{"formula": "vanadium disilicide", "sg": "P6222", "case": "O at an interstitial site (O_i), a further low-energy site, O surrounded by 2 Si and 2 V, offset 1.66 Å from the closest undisplaced Si position", "xc": "r2SCAN meta-GGA", "O Bader charge [e]": -1.68, "O Bader volume [Å^3]": 9.0}
{"formula": "Si atom inserted into amorphous ZrB2", "case": "relaxed from the largest voids, site-averaged", "xc": "RPBE on r2SCAN geometries", "remark": "not checked against measurements; a learned potential made the glass", "solution energy relative to bulk Si [eV]": 0.31}
{"formula": "the reaction SiHCl3* → SiHCl2* + Cl* on Si-terminated CoSi2(111) precovered with 3.4 (EtCp) per nm²", "case": "1.49 nm² cell", "xc": "harmonic transition-state theory on rev-vdW-DF2", "remark": "this method missed its lab check on clean surfaces' barriers; the layer rearranges into a lower form than its reference; the layer has a lower arrangement that the search missed; the barrier may be too high, as the path starts above the reactants' lowest state; the barrier may be too low, as DFT didn't follow the whole path", "log10 of the reverse rate constant in s⁻¹ at 300 °C, per site at unit coverages": -2.8}
{"formula": "HZO", "sg": "Pc", "case": "pair made of an Y-on-Hf substitution and H at an interstitial site (Y_Hf–H_i), polar orthorhombic phase, Hf and Zr in alternate (001) planes, charge +1, spin 1/2, about C1 symmetry, nucleus: Y with 8 O at 2.14 to 3.06 Å and 1 H at 2.74 Å, part of the defect, 2.38 Å from the atom with the most spin", "xc": "DD-PBE0 on HSE06 geometries", "remark": "the isotropic part lacks core polarization", "A_iso(⁸⁹Y) [MHz]": 0.85, "⁸⁹Y uniaxial hyperfine constant (A∥ − a_iso)/2 [MHz]": -0.59}